{"formula": "HfRhPtIn", "sg": "I-4m2", "xc": "HSE06", "calculated bandgap energy [eV]": 0.00}
{"formula": "BeNaAgSnSe4", "sg": "I-4", "xc": "MS0", "calculated bandgap energy [eV]": 0.59}
{"formula": "ScCuB", "sg": "Cmcm", "case": "neutral V_Cu, 30-atom cell", "xc": "r2SCAN+rVV10", "density of states within about 0.4 eV of the Fermi energy [states/eV per atom]": 0.366}
{"formula": "YS2", "sg": "C2/m", "case": "(010) surface, 8.5 Å film", "xc": "PBEsol", "E_vac − E_VBM [eV]": 5.03}
{"formula": "Ti2NiAl3", "sg": "P63/mmc", "xc": "SevenNet-0 (machine-learned potential)", "enthalpy of formation [eV/atom]": -0.57}
{"formula": "Mg5Se4Te", "sg": "I-4m2", "xc": "rVV10", "C13 [GPa]": 37.68, "C33 [GPa]": 53.10, "C44 [GPa]": 21.66, "Voigt-Reuss-Hill Poisson ratio ν_VRH": 0.344, "longitudinal wave speed c_L in a polycrystal [km s⁻¹]": 4.374, "speed of sound (shear waves, polycrystal) [km s⁻¹]": 2.131}
{"formula": "Ag2HgGeSe3Te (010) surface", "sg": "Cm", "case": "12.6 Å film", "xc": "MS0", "electron affinity (EA) [eV]": 4.95}
{"formula": "Ir8Rh", "sg": "I4/mmm", "xc": "MS-B86bl", "density of states within about 0.2 eV of the Fermi energy [states/eV per atom]": 0.902}
{"formula": "CaZnSi2N4", "sg": "I-4", "xc": "PBEsol", "C44 [GPa]": 126.0, "Voigt-Reuss-Hill Poisson ratio ν_VRH": 0.300, "longitudinal wave speed c_L in a polycrystal [km s⁻¹]": 8.046, "speed of sound (shear waves, polycrystal) [km s⁻¹]": 4.303, "Debye temperature from elastic constants [K]": 639.6}
{"formula": "HMnNiO3", "sg": "Cmc21", "case": "Al_Mn, 1 in 4", "xc": "DD-RSH-CAM", "calculated largest E_g near the Fermi energy [eV]": 4.788, "calculated electronic gap between occupied and empty levels [eV]": 4.788, "cell spin magnetic moment [Bohr magnetons]": 4, "largest atomic spin magnetic moment [Bohr magnetons]": 3.602}
{"formula": "ErAu2Sn", "sg": "I4/mmm", "xc": "PBEsol", "mean atomic volume [Å³/atom]": 20.7}
{"formula": "Sr2Au4ZnGe3", "sg": "P-4m2", "case": "neutral Ge_i, 30-atom cell, from the pure elements", "xc": "HSE06", "remark": "doubtful: it includes the strain energy of another functional's geometry", "ΔE_f [eV]": 2.10}